Computed values

Crystal	Space group	Functional	Result
InPO4·2H2O	P2_1/c	HSE06	calculated smallest direct band-gap energy E_g,dir 6.04 eV; calculated band gap with SOC 6.04 eV
SnCoHfLi	F-43m	HSE06	calculated smallest direct band-gap energy E_g,dir 2.16 eV; calculated band gap with SOC 1.61 eV; calculated minimum direct band gap with spin-orbit coupling 2.09 eV